With GGA-PBE, we obtain for Nb4Ni6Sn5 (I-4) a net magnetization of 0.0 μ_B/atom.

With r2SCAN+rVV10, we obtain for rhombohedral Na$_{4}$SrAs$_{2}$ (R$\bar{3}$m) a net magnetization of 0.0 μ_B/atom.

With r2SCAN+U, we obtain for tetragonal RbCo$_{2}$F$_{6}$ (P4/nmm) a net magnetization of 0.1 μ_B/atom.

Calculations on orthorhombic BaRhPd$_{4}$As$_{3}$ (Cmcm) with GGA-PBE yield a net magnetization of 0.0 μ_B/atom.

Calculations on tetragonal YAgSe$_{2}$ (I4$_{1}$/amd) with HSEsol yield a net magnetization of 0.0 μ_B/atom.

With r2SCAN+U, we obtain for rhombohedral NaNi$_{3}$F$_{12}$ (R$\bar{3}$) (remark: the magnetic order is undecided) a net magnetization of 0.2 μ_B/atom.

Calculations on cubic Ta$_{2}$CoRu (Fm$\bar{3}$m) with r²SCAN yield a net magnetization of 0.6 μ_B/atom.

With r²SCAN, we obtain for Sr2GdOsO6 (C2/m) a net magnetization of 0.0 μ_B/atom.

Calculations on orthorhombic manganese chromate (Cmcm) with GGA-PBE yield a net magnetization of 0.0 μ_B/atom. When Mn0.5Cr0.5O2 (alloy, orthorhombically distorted rutile, CaCl2 type, Pnnm) is measured, the saturation moment per atom is 0.107 μB.

Calculations on triclinic SbH$_{2}$AsO$_{6}$ (P1) with r2SCAN+rVV10 yield a net magnetization of 0.0 μ_B/atom.

Calculations on hexagonal germanium dioxide (P6$_{3}$mc) with r²SCAN yield a net magnetization of 0.0 μ_B/atom.

Calculations on K3Au5 (P-6m2) with r²SCAN yield a net magnetization of 0.0 μ_B/atom.

Calculations on triclinic CrVMoO$_{7}$ (P$\bar{1}$) with GGA-PBE yield a net magnetization of 0.0 μ_B/atom.

With GGA-PBE, we obtain for monoclinic Y$_{5}$Mo$_{2}$O$_{12}$ (C2/m) a net magnetization of 0.0 μ_B/atom.

Calculations on tetragonal sodium yttrium oxide (I4$_{1}$/amd) with r²SCAN yield a net magnetization of 0.0 μ_B/atom.

With r²SCAN, we obtain for Li2MnOS (Imma) a net magnetization of 0.0 μ_B/atom.